{"compound": "orthorhombic SrCa2MgO4", "space_group": "Cmmm, No. 65", "method": "HLE16", "electron effective mass [m_e]": 0.77}
{"compound": "tetragonal RbAgMgCl4", "space_group": "I4mm, No. 107", "method": "r2SCAN", "electron effective mass [m_e]": 0.57}
{"compound": "tetragonal SnGe2SiTe8", "space_group": "P-4, No. 81", "method": "PBEsol", "electron effective mass [m_e]": 0.43}
{"compound": "Zn4HgSeTe4", "space_group": "I-4", "method": "r2SCAN", "electron effective mass [m_e]": 0.09}